DFT results

Task: estimate the DFT (PBEsol) result for V_Si⁰ (site 1 of 5) in ordered Ge₀.₅Si₂.₅N₄ in Pm, no. 6 (28-atom supercell).
Answer: average outward relaxation of the first-neighbor shell around the defect 0.103 Å and largest atomic shift in the host crystal 0.149 Å